Calculated properties

NbO(PO$_{4}$) (niobyl phosphate) (Pna2$_{1}$, orthorhombic); r2SCAN shifted to the HSE06 gap; absorption threshold for vertical transitions at α = 1 μm⁻¹ 3.94 eV; theoretical absorption onset relative to the band gap 0.05 eV; absorption threshold for vertical transitions at α = 10 μm⁻¹ 4.62 eV; α$_{direct}$ at λ = 589 nm 0.00 per μm; limiting efficiency of a 0.5-micrometre-thick solar cell based on the direct absorption spectrum 0.1 %
C$_{9}$H$_{6}$FNO$_{2}$ (P2$_{1}$/c, monoclinic); r2SCAN+rVV10 shifted to the HSE06 gap; absorption threshold for vertical transitions at α = 1 μm⁻¹ 4.08 eV; theoretical absorption onset relative to the band gap 0.10 eV; absorption threshold for vertical transitions at α = 10 μm⁻¹ 4.29 eV; α$_{direct}$ at λ = 589 nm 0.00 per μm; limiting efficiency of a 0.5-micrometre-thick solar cell based on the direct absorption spectrum 0.0 %
ScNiLiF$_{6}$ (P4$_{2}$nm, tetragonal); r2SCAN+U shifted to the HSE06 gap; absorption threshold for vertical transitions at α = 1 μm⁻¹ 6.64 eV; theoretical absorption onset relative to the band gap 0.23 eV; absorption threshold for vertical transitions at α = 10 μm⁻¹ 7.50 eV; α$_{direct}$ at λ = 589 nm 0.00 per μm; limiting efficiency of a 0.5-micrometre-thick solar cell based on the direct absorption spectrum 0.0 %
NpInNa$_{2}$Cl$_{6}$ (R3, rhombohedral); r2SCAN+rVV10 shifted to the HSE06 gap; absorption threshold for vertical transitions at α = 1 μm⁻¹ 4.71 eV; theoretical absorption onset relative to the band gap 0.96 eV; absorption threshold for vertical transitions at α = 10 μm⁻¹ 4.93 eV; α$_{direct}$ at λ = 589 nm 0.00 per μm; limiting efficiency of a 0.5-micrometre-thick solar cell based on the direct absorption spectrum 0.1 %
AuK$_{5}$O$_{2}$Br$_{2}$ (Pbam, orthorhombic); r2SCAN+rVV10 shifted to the HSE06 gap; absorption threshold for vertical transitions at α = 1 μm⁻¹ 3.92 eV; theoretical absorption onset relative to the band gap 0.49 eV; absorption threshold for vertical transitions at α = 10 μm⁻¹ 4.74 eV; α$_{direct}$ at λ = 589 nm 0.00 per μm; limiting efficiency of a 0.5-micrometre-thick solar cell based on the direct absorption spectrum 0.3 %
MnSeO$_{4}$·H$_{2}$O (C2/c, monoclinic); r2SCAN+U shifted to the HSE06 gap; absorption threshold for vertical transitions at α = 1 μm⁻¹ 4.52 eV; theoretical absorption onset relative to the band gap 0.67 eV; absorption threshold for vertical transitions at α = 10 μm⁻¹ 5.11 eV; α$_{direct}$ at λ = 589 nm 0.00 per μm; limiting efficiency of a 0.5-micrometre-thick solar cell based on the direct absorption spectrum 0.0 %
SnSr$_{2}$S$_{4}$ (P2$_{1}$/m, monoclinic); r2SCAN+rVV10 shifted to the HSE06 gap; absorption threshold for vertical transitions at α = 1 μm⁻¹ 3.20 eV; theoretical absorption onset relative to the band gap 0.05 eV; absorption threshold for vertical transitions at α = 10 μm⁻¹ 3.91 eV; α$_{direct}$ at λ = 589 nm 0.00 per μm; limiting efficiency of a 0.5-micrometre-thick solar cell based on the direct absorption spectrum 2.7 %
CrNH$_{3}$F$_{3}$ (Aem2, orthorhombic); r2SCAN+U+rVV10 shifted to the HSE06 gap; absorption threshold for vertical transitions at α = 1 μm⁻¹ 5.67 eV; theoretical absorption onset relative to the band gap 0.52 eV; absorption threshold for vertical transitions at α = 10 μm⁻¹ 6.89 eV; α$_{direct}$ at λ = 589 nm 0.00 per μm; limiting efficiency of a 0.5-micrometre-thick solar cell based on the direct absorption spectrum 0.0 %
C6H5N3OS (P21); r2SCAN+rVV10 shifted to the HSE06 gap; absorption threshold for vertical transitions at α = 1 μm⁻¹ 3.53 eV; theoretical absorption onset relative to the band gap 0.02 eV; absorption threshold for vertical transitions at α = 10 μm⁻¹ 3.53 eV; α$_{direct}$ at λ = 589 nm 0.00 per μm; limiting efficiency of a 0.5-micrometre-thick solar cell based on the direct absorption spectrum 1.2 %
LuNbO4 (P2/c); r2SCAN shifted to the HSE06 gap; absorption threshold for vertical transitions at α = 1 μm⁻¹ 5.31 eV; theoretical absorption onset relative to the band gap 0.34 eV; absorption threshold for vertical transitions at α = 10 μm⁻¹ 5.62 eV; α$_{direct}$ at λ = 589 nm 0.00 per μm; limiting efficiency of a 0.5-micrometre-thick solar cell based on the direct absorption spectrum 0.0 %
Zn$_{2}$BiCsCl$_{8}$ (R$\bar{3}$, rhombohedral); r2SCAN shifted to the HSE06 gap + SOC; absorption threshold for vertical transitions at α = 1 μm⁻¹ 3.52 eV; theoretical absorption onset relative to the band gap 0.03 eV; absorption threshold for vertical transitions at α = 10 μm⁻¹ 3.86 eV; α$_{direct}$ at λ = 589 nm 0.00 per μm; limiting efficiency of a 0.5-micrometre-thick solar cell based on the direct absorption spectrum 1.2 %
W$_{2}$ScAgO$_{8}$ (P1, triclinic); r2SCAN shifted to the HSE06 gap; absorption threshold for vertical transitions at α = 1 μm⁻¹ 3.62 eV; theoretical absorption onset relative to the band gap 0.23 eV; absorption threshold for vertical transitions at α = 10 μm⁻¹ 4.08 eV; α$_{direct}$ at λ = 589 nm 0.00 per μm; limiting efficiency of a 0.5-micrometre-thick solar cell based on the direct absorption spectrum 0.7 %
BeSb$_{2}$O$_{6}$ (P4$_{2}$/mnm, tetragonal); r2SCAN shifted to the HSE06 gap; absorption threshold for vertical transitions at α = 1 μm⁻¹ 4.31 eV; theoretical absorption onset relative to the band gap 0.85 eV; absorption threshold for vertical transitions at α = 10 μm⁻¹ 5.37 eV; α$_{direct}$ at λ = 589 nm 0.00 per μm; limiting efficiency of a 0.5-micrometre-thick solar cell based on the direct absorption spectrum 0.0 %
V$_{2}$YLuO$_{8}$ (I$\bar{4}$m2, tetragonal); r2SCAN shifted to the HSE06 gap; absorption threshold for vertical transitions at α = 1 μm⁻¹ 4.78 eV; theoretical absorption onset relative to the band gap 0.29 eV; absorption threshold for vertical transitions at α = 10 μm⁻¹ 5.21 eV; α$_{direct}$ at λ = 589 nm 0.00 per μm; limiting efficiency of a 0.5-micrometre-thick solar cell based on the direct absorption spectrum 0.0 %
KMnO2 (P21/m); r2SCAN+U shifted to the HSE06 gap; absorption threshold for vertical transitions at α = 1 μm⁻¹ 4.09 eV; theoretical absorption onset relative to the band gap 0.17 eV; absorption threshold for vertical transitions at α = 10 μm⁻¹ 4.88 eV; α$_{direct}$ at λ = 589 nm 0.00 per μm; limiting efficiency of a 0.5-micrometre-thick solar cell based on the direct absorption spectrum 0.0 %
Mn$_{2}$CaCl$_{6}$ (C2/m, monoclinic); r2SCAN+U+rVV10 shifted to the HSE06 gap; absorption threshold for vertical transitions at α = 1 μm⁻¹ 5.76 eV; theoretical absorption onset relative to the band gap 0.85 eV; absorption threshold for vertical transitions at α = 10 μm⁻¹ 6.49 eV; α$_{direct}$ at λ = 589 nm 0.00 per μm; limiting efficiency of a 0.5-micrometre-thick solar cell based on the direct absorption spectrum 0.0 %
Tl$_{2}$GeO$_{3}$ (Cmc2$_{1}$, orthorhombic); r2SCAN+rVV10 shifted to the HSE06 gap; absorption threshold for vertical transitions at α = 1 μm⁻¹ 3.61 eV; theoretical absorption onset relative to the band gap 0.33 eV; absorption threshold for vertical transitions at α = 10 μm⁻¹ 3.80 eV; α$_{direct}$ at λ = 589 nm 0.00 per μm; limiting efficiency of a 0.5-micrometre-thick solar cell based on the direct absorption spectrum 0.8 %
TiNaCsF$_{6}$ (Pbcm, orthorhombic); r2SCAN shifted to the HSE06 gap; absorption threshold for vertical transitions at α = 1 μm⁻¹ 7.21 eV; theoretical absorption onset relative to the band gap 0.15 eV; absorption threshold for vertical transitions at α = 10 μm⁻¹ 7.54 eV; α$_{direct}$ at λ = 589 nm 0.00 per μm; limiting efficiency of a 0.5-micrometre-thick solar cell based on the direct absorption spectrum 0.0 %
La4Bi2O9 (P1); r2SCAN shifted to the HSE06 gap; absorption threshold for vertical transitions at α = 1 μm⁻¹ 3.89 eV; theoretical absorption onset relative to the band gap 0.29 eV; absorption threshold for vertical transitions at α = 10 μm⁻¹ 4.37 eV; α$_{direct}$ at λ = 589 nm 0.00 per μm; limiting efficiency of a 0.5-micrometre-thick solar cell based on the direct absorption spectrum 0.1 %
VZnFrP$_{6}$O$_{18}$ (P1, triclinic); r2SCAN+U shifted to the HSE06 gap; absorption threshold for vertical transitions at α = 1 μm⁻¹ 3.56 eV; theoretical absorption onset relative to the band gap 0.09 eV; absorption threshold for vertical transitions at α = 10 μm⁻¹ 7.92 eV; α$_{direct}$ at λ = 589 nm 0.00 per μm; limiting efficiency of a 0.5-micrometre-thick solar cell based on the direct absorption spectrum 0.2 %
C18H16BNO4 (Cc); r2SCAN+rVV10 shifted to the HSE06 gap; absorption threshold for vertical transitions at α = 1 μm⁻¹ 3.16 eV; theoretical absorption onset relative to the band gap 0.01 eV; absorption threshold for vertical transitions at α = 10 μm⁻¹ 4.14 eV; α$_{direct}$ at λ = 589 nm 0.00 per μm; limiting efficiency of a 0.5-micrometre-thick solar cell based on the direct absorption spectrum 1.1 %
PbCo$_{3}$P$_{4}$O$_{14}$ (P2$_{1}$/c, monoclinic); r2SCAN+U shifted to the HSE06 gap; absorption threshold for vertical transitions at α = 1 μm⁻¹ 4.87 eV; theoretical absorption onset relative to the band gap 0.07 eV; absorption threshold for vertical transitions at α = 10 μm⁻¹ 6.58 eV; α$_{direct}$ at λ = 589 nm 0.00 per μm; limiting efficiency of a 0.5-micrometre-thick solar cell based on the direct absorption spectrum 0.0 %
CoMn3O8 (R-3m); r2SCAN+U+rVV10 shifted to the HSE06 gap; absorption threshold for vertical transitions at α = 1 μm⁻¹ 2.76 eV; theoretical absorption onset relative to the band gap 0.19 eV; absorption threshold for vertical transitions at α = 10 μm⁻¹ 3.21 eV; α$_{direct}$ at λ = 589 nm 0.00 per μm; limiting efficiency of a 0.5-micrometre-thick solar cell based on the direct absorption spectrum 6.8 %
Sr$_{5}$O$_{13}$As$_{3}$ (P6$_{3}$/m, hexagonal); r2SCAN shifted to the HSE06 gap; absorption threshold for vertical transitions at α = 1 μm⁻¹ 3.71 eV; theoretical absorption onset relative to the band gap 0.14 eV; absorption threshold for vertical transitions at α = 10 μm⁻¹ 7.41 eV; α$_{direct}$ at λ = 589 nm 0.00 per μm; limiting efficiency of a 0.5-micrometre-thick solar cell based on the direct absorption spectrum 0.5 %
AgTiO$_{5}$As (C2/c, monoclinic); r2SCAN shifted to the HSE06 gap; absorption threshold for vertical transitions at α = 1 μm⁻¹ 3.35 eV; theoretical absorption onset relative to the band gap 0.27 eV; absorption threshold for vertical transitions at α = 10 μm⁻¹ 3.49 eV; α$_{direct}$ at λ = 589 nm 0.00 per μm; limiting efficiency of a 0.5-micrometre-thick solar cell based on the direct absorption spectrum 2.2 %
ErKP$_{4}$O$_{12}$ (P2$_{1}$, monoclinic); r2SCAN shifted to the HSE06 gap (remark: 4f levels left out); absorption threshold for vertical transitions at α = 1 μm⁻¹ 8.40 eV; theoretical absorption onset relative to the band gap 0.98 eV; absorption threshold for vertical transitions at α = 10 μm⁻¹ 8.98 eV; α$_{direct}$ at λ = 589 nm 0.00 per μm; limiting efficiency of a 0.5-micrometre-thick solar cell based on the direct absorption spectrum 0.0 %
C8H12N12 (P21/c); r2SCAN+rVV10 shifted to the HSE06 gap; absorption threshold for vertical transitions at α = 1 μm⁻¹ 3.27 eV; theoretical absorption onset relative to the band gap 0.03 eV; absorption threshold for vertical transitions at α = 10 μm⁻¹ 3.47 eV; α$_{direct}$ at λ = 589 nm 0.00 per μm; limiting efficiency of a 0.5-micrometre-thick solar cell based on the direct absorption spectrum 2.4 %
SrF3 (Cmcm); r2SCAN shifted to the HSE06 gap; absorption threshold for vertical transitions at α = 1 μm⁻¹ 3.34 eV; theoretical absorption onset relative to the band gap 0.00 eV; absorption threshold for vertical transitions at α = 10 μm⁻¹ 3.34 eV; α$_{direct}$ at λ = 589 nm 0.00 per μm; limiting efficiency of a 0.5-micrometre-thick solar cell based on the direct absorption spectrum 2.1 %
C$_{15}$H$_{11}$FO (P$\bar{1}$, triclinic); r2SCAN+rVV10 shifted to the HSE06 gap; absorption threshold for vertical transitions at α = 1 μm⁻¹ 3.19 eV; theoretical absorption onset relative to the band gap 0.06 eV; absorption threshold for vertical transitions at α = 10 μm⁻¹ 3.35 eV; α$_{direct}$ at λ = 589 nm 0.00 per μm; limiting efficiency of a 0.5-micrometre-thick solar cell based on the direct absorption spectrum 2.8 %
AlAs3S5Cl4 (P21/m); r2SCAN+rVV10 shifted to the HSE06 gap; absorption threshold for vertical transitions at α = 1 μm⁻¹ 3.43 eV; theoretical absorption onset relative to the band gap 0.30 eV; absorption threshold for vertical transitions at α = 10 μm⁻¹ 3.76 eV; α$_{direct}$ at λ = 589 nm 0.00 per μm; limiting efficiency of a 0.5-micrometre-thick solar cell based on the direct absorption spectrum 1.7 %
Al$_{4}$CaS$_{7}$ (Pmn2$_{1}$, orthorhombic); r2SCAN shifted to the HSE06 gap; absorption threshold for vertical transitions at α = 1 μm⁻¹ 4.83 eV; theoretical absorption onset relative to the band gap 0.31 eV; absorption threshold for vertical transitions at α = 10 μm⁻¹ 5.16 eV; α$_{direct}$ at λ = 589 nm 0.00 per μm; limiting efficiency of a 0.5-micrometre-thick solar cell based on the direct absorption spectrum 0.0 %
Mg$_{2}$Rb$_{2}$S$_{3}$ (C2/m, monoclinic); r2SCAN+rVV10 shifted to the HSE06 gap; absorption threshold for vertical transitions at α = 1 μm⁻¹ 4.18 eV; theoretical absorption onset relative to the band gap 0.80 eV; absorption threshold for vertical transitions at α = 10 μm⁻¹ 4.84 eV; α$_{direct}$ at λ = 589 nm 0.00 per μm; limiting efficiency of a 0.5-micrometre-thick solar cell based on the direct absorption spectrum 0.5 %